Q: What does DFT (r2SCAN) give for S incorporated on the Se sublattice (S(Se)) in tetragonal Ni₅InSe (space group P4/mmm) (1 in 4)?
A: The density of states N(E) averaged over approximately EF ± 0.4 eV is 0.575 states/eV per atom.